With r2SCAN molecular dynamics, we obtain for the recoil ejection of OH from the surface of hydroxylated α-Al2O3(0001), with 5.1 terminal OH and 5.1 bridging OH per nm² (kick along the outward normal to the group OH as a whole, which has 1 O-Al bond to the surface and whose O lies 0.61 Å below the highest atom, 1.37 nm² cell at 0 K) (remark: not checked against measurements) an outward translational energy of desorbed OH (estimated, 6.835 eV recoil) of 0.16 eV and an outward translational energy of desorbed OH (estimated, 8.589 eV recoil) of 2.19 eV.